compound & system & theory & remark & result \\
\hline
W(110) surface with a 1/2 ML (2×1) oxygen overlayer in threefold sites & Cl atom (in Cl3Hf; bonded to Hf, and to W of the surface) of the adsorbed product of the step HfCl4 → HfCl3* + Cl*, adsorbed at a surface density of 0.88 × 10¹⁴ per cm² & RPBE ΔSCF on r2SCAN+rVV10 geometries & its lab check passed, but had no case like this; the product may have lower forms & Cl 2p3/2 BE (vs. E_F, one-point calibration to experiment) 199.29 eV \\
Cl interstitial in amorphous In-Ga-O (In:Ga = 1:1) & where at charge -1 it settles as chloride, Cl forming 2.43 Å and 2.95 Å bonds to In, Fermi level at the bottom of the conduction band, ½Cl2 as the reference state & DFT (r2SCAN) & a learned potential made the glass; not checked against measurements; one site in one model & formation energy of the defect in the -1 charge state -0.71 eV \\
2×1 Si(001) surface (clean except at the reaction site) & gain peak (mostly the Si-H stretch of SiH bonded to two Ge and Si) in the infrared difference spectrum (after less before, reacting groups only, field normal to the surface, 20 cm-1 line width) of the step SiH2* → SiH* + H* (bridging neighbouring atoms of two dimers in one row (Ge and Ge)), cell area 2.4 nm² & r2SCAN+rVV10 & not checked against measurements; the product may have lower forms & IR intensity gain per cell, expressed as a single line of equal peak height 2.9 km/mol \\
beta-trisilicon tetranitride & O-O pair (O_i–O_i), spin magnetic moments of 0 and 1 μB in charge states -2 and -3, respectively, metastable in charge state -2 & DFT (r2SCAN) & one charge is never the lowest (negative U); the pair isn't bound at some charges; this method missed its lab check & transition level ε(-2/-3) measured from the VBM 2.54 eV; transition level ε(-2/-3) measured down from the CBM 2.45 eV \\
diffusion of the Ir vacancy along the Σ3 (112)[1-10] symmetric tilt grain boundary in CsCl-type IrAl & - & RPBE & not checked against measurements & segregation energy relative to the same defect in bulk IrAl (negative = favourable) 0.36 eV \\
alpha-quartz silicon(IV) oxide & C-Mg pair (C_Si–Mg_Si), lowest-energy configuration for each charge state & DD-r2SCAN & depends on the cell's size; not checked against measurements & algebraically smallest eigenvalue of P_ij, the elastic dipole tensor, in the 0 charge state (positive if the crystal expands) -17.5 eV; intermediate principal elastic dipole component, charge 0 (sign convention: positive = expansive) 3.4 eV; largest eigenvalue of the defect force-dipole tensor at charge 0 (positive when the defect expands the lattice) 9.0 eV \\
SiH3N(CH3)2(ads) → N(CH3)2(ads) + SiH3(ads) on Si-terminated WSi2(112) (tetragonal phase) precovered with 6.4×10¹⁴ Br atoms/cm² & surface cell area 1.24 nm² & optB88-vdW//rev-vdW-DF2 & the same calculation in rev-vdW-DF2 missed its lab check on clean surfaces' barriers; the surface itself rearranges; the layer has a lower arrangement that the search missed & E_a from the adsorbed reactant 2.01 eV \\
Ir thermal ALD on Ir(100) with IrF6 as the precursor and B2H6 as the co-reactant & doses: 10 Pa for 2 s then 100 Pa for 10 s, with 5 s purges & a mean-field microkinetic model on RPBE//rev-vdW-DF2 (worse than guessing on published processes) & this model missed its lab check; saturation is unsure, as dense layers rebuild the surface; near this end, etching may be this functional's error & high-temperature end of the ALD window for a scan from 50 to 400 °C 300 °C \\